First-principles data

When an O atom (bonded to 2 In and 1 Zn; 2.28 Å from the defect) at interstitial H (charge +1; as a hydroxyl; nearest metals In at 2.6 Å, In at 2.7 Å, In at 2.7 Å, Zn at 2.7 Å and Zn at 3.6 Å) in amorphous InGaZnO4 of low density (5.24 g/cm³) is calculated with HSE06 on r2SCAN geometries (remark: such values missed their lab check; a learned potential made the glass), the NQCC C_Q for ¹⁷O is 3.33 MHz.